Simulation summary

Q: What does AMSET without the carriers' screening of phonons (r2SCAN's bands fitted to HSE06's, with spin-orbit coupling) give for NaP in P2$_1$2$_1$2$_1$?
A: The μ$_p$ at 600 K from AMSET is 5 cm² V⁻¹ s⁻¹, the peak thermoelectric power factor (PF) for holes calculated with AMSET at 600 K is 3.1 μW/(cm K²), the Seebeck coefficient calculated with AMSET at 600 K and a hole concentration of 10¹⁹ cm⁻³ is 406 μV K⁻¹, the peak p-type ZT at 600 K with an assumed lattice thermal conductivity is 0.17, the AMSET hole mobility along the second-best axis at 600 K is 5 cm² V⁻¹ s⁻¹ and the polar optical phonon scattering rate of holes in the pure crystal at 600 K is 366.0 per ps.

Task: estimate the DFT-PBEsol result for ZrNbN in P4/nmm.
Answer: net magnetic moment μ 0.0 μ_B/atom

Q: What does DFT-r2SCAN give for the (211) Tb$_2$RhIr surface in Fm$\bar{3}$m?
A: The WF is 3.1 eV.

Task: estimate the DFT-r2SCAN result for ZnIn$_2$GeN$_4$ in I$\bar{4}$2m.
Answer: phonon thermal conductivity along the c axis at 300 K from r2SCAN Boltzmann transport calculations 38.95 W/(m K)

Q: What does DFT-r2SCAN give for Zn3Se2S in Cc?
A: The largest principal value of the r2SCAN BTE lattice thermal conductivity tensor at 300 K is 15.59 W/(m K) and the increase in κ$_L$ from natural abundance to isotopically pure at 300 K in r2SCAN is 3.83 %.

Task: estimate the DFT-HSE06 result for Mg2CdZnSe4 in I-42m.
Answer: calculated E$_g$ (direct) 2.67 eV

Q: What does DFT-r2SCAN give for Y$_4$Ni$_{13}$C$_4$ in Cmmm?
A: The cell volume per atom is 13 Å^3/atom.

Q: What does derived from AMSET without the carriers' screening of phonons (r2SCAN's bands fitted to HSE06's, with spin-orbit coupling), and from the phonons' Boltzmann equation (r2SCAN) give for HgZnS$_2$ in R3m?
A: The ZT_max (n-type, T = 900 K, κ$_{ph}$ scaled from 300 K) is 0.536.